Formula, Method, Remark, Harmonic specific heat at 100 K [J/g·K], Harmonic specific heat at 150 K [J/g·K], Harmonic specific heat at 200 K [J/g·K], Harmonic specific heat at 250 K [J/g·K], Harmonic specific heat at 300 K [J/g·K], Harmonic specific heat at 400 K [J/g·K]
Si₂₂Se₇₈ glass, r2SCAN+rVV10, a learned potential made the glass, 0.226, 0.274, 0.304, 0.322, 0.334, 0.348